Calculated properties

Formula  Symmetry  Functional  Remark  Result
Sm3Ga5HfO14  P3, No. 143  r2SCAN  4f moments left out  magnetic moment 0.00 μ_B/atom
NaSr2Ni3N3  Pmmm, No. 47  r2SCAN+rVV10  -  current spin polarization (I_maj − I_min)/(I_maj + I_min) 0.0 %; rms Fermi velocity 6.22 10⁵ m/s; ωp,min over all directions 1.01 eV; resistivity–MFP product 13.3 10⁻¹⁶ Ω m²; resistivity × electron MFP, best axis 4.6 10⁻¹⁶ Ω m²; worst-axis ρλ product 294.5 10⁻¹⁶ Ω m²
Cs2Au  Fm-3m  r2SCAN, for the best-conducting or the mean polarisation  -  lowest plasmon excitation energy (polarization-averaged or polarized along the best-conducting direction) 2.16 eV
LiPt2Zn  P4/mmm, No. 123  r2SCAN  -  ρ(300 K) 4.8 μΩ-cm
CaTa2(BO3)4  P-1  r2SCAN  -  E_f -2.86 eV atom⁻¹
ordered ZnTe0.25S0.75  P-43m, No. 215  r2SCAN  -  magnetic moment 0.00 μ_B/atom
chalcopyrite ZnSnP2  I-42d  r2SCAN+rVV10  -  hole effective mass in the heaviest direction 0.41 m_0; separation ΔE between the top valence band and the next lower band at the hole band edge 0.00 eV; smallest splitting between the lowest and next conduction bands near the conduction band minimum 0.21 eV; smallest energy separation to the next band among states near the valence band maximum 0.00 eV; energy separation between the CBM and the opposite-spin conduction band edge 0.00 eV; energy separation between the VBM and the opposite-spin valence band edge 0.00 eV
CdZnP2S6  C2, No. 5  HSE06  -  computed energy gap 3.08 eV